{"compound": "Mn2MoN", "space_group": "R3m", "system": "-1% biaxial strain in the (11-20) plane", "method": "DFT-HSE06", "magnetic moment [μB/atom]": 1.26}
{"compound": "PbZn2S3", "space_group": "P3m1", "method": "DFT-PBEsol", "formation energy [eV/atom]": -0.59}
{"compound": "Mn3Pt2Fe3", "space_group": "R-3m", "system": "at 3 GPa", "method": "DFT-PBEsol", "remark": "not the ground state", "magnetic moment [μB/atom]": 1.95}
{"compound": "XeF4", "space_group": "I4/m", "system": "+4.5% shear strain between [001] and [110]", "method": "HSE06+D3", "mean distance to the nearest neighbour [Å]": 1.949, "shortest distance from F to its first shell of neighbours [Å]": 1.949, "longest distance from F to its first shell of neighbours [Å]": 1.949}
{"compound": "MgCuSb2", "space_group": "P4/nmm", "method": "PET-OMat-S (machine-learned potential)", "lowest optical phonon at the zone centre (negative if imaginary) [cm⁻¹]": -48.31}
{"compound": "CaSc2SiO6", "space_group": "Cc", "system": "on the lattice of CaAl2SiO6", "method": "DFT-HSE06", "calculated smallest direct gap [eV]": 6.500}
{"compound": "ZnSc2SnO6", "space_group": "R3", "system": "on the lattice of ZnIn2SnO6", "method": "DFT-r2SCAN", "hole mass (harmonic mean over directions) [m_e]": 1.926, "median energy of the optical transitions [eV]": 8.184}
{"compound": "Ca4AgTiN2", "space_group": "Amm2", "method": "DFT (LDA)", "remark": "doubtful: it includes the strain energy of another functional's geometry", "formation energy [eV/atom]": -0.61}
{"compound": "ZrNb3Os", "space_group": "R3m", "method": "DFT-PBEsol", "formation energy [eV/atom]": -0.17}
{"compound": "NaCuSe", "space_group": "Cmme", "system": "+2% biaxial strain in the (001) plane, other dimensions held", "method": "DD-r2SCANH", "onset of strong absorption (10 per μm) [eV]": 4.550, "reflectance at 589 nm [%]": 13.58, "refractive index at 589 nm": 2.167, "extinction coefficient at 589 nm": 0.000, "refractive index at 193 nm": 2.041, "extinction coefficient at 193 nm": 1.616}
{"compound": "GeIrF6", "space_group": "R-3", "method": "MS-B86bl", "density of states within about 0.4 eV of the Fermi level [states/eV per atom]": 0.288}
{"compound": "ScAl4N5", "space_group": "Imm2", "method": "N12", "volume [Å³/atom]": 10.8}
{"compound": "RuNiCu", "space_group": "Imm2", "system": "+1.6% uniaxial strain along [010]", "method": "DFT-PBEsol", "calculated band gap [eV]": 0.00}
{"compound": "Ni2CuIn2", "space_group": "P-3m1", "method": "DFT-HSE06", "density of states within about 0.2 eV of the Fermi level [states/eV per atom]": 0.407}
{"compound": "Ba3PbO4", "space_group": "Amm2", "method": "DFT-PBEsol", "median energy of the optical transitions [eV]": 6.018}
{"compound": "Zn2Cd2SSeTe2", "space_group": "Amm2", "system": "-2.4% biaxial strain in the (001) plane", "method": "PBEsol+D3(BJ)", "remark": "doubtful: the differences between the cells may be largely numerical noise or rounding", "electron effective mass [m_e]": 0.08}